First-principles data

amorphous In-Ga-Zn oxide (In:Ga:Zn = 1:4:1), Ga atom (bonded to 4 O; 2.80 Å from the defect) at an O vacancy (charge 0; the missing O was bonded to 1 In, 2 Ga and 1 Zn; nearest metals Ga at 1.5 Å, Zn at 1.8 Å, In at 2.3 Å, Ga at 2.8 Å and Zn at 3.1 Å); r2SCAN (remark: not checked against measurements; a learned potential made the glass; with the core hole its sign may differ); initial-state Ga 1s binding-energy shift (relative to its element's mean in the defect-free film): 0.42 eV; initial-state Ga 1s binding-energy shift (relative to the same atom without the defect): 0.23 eV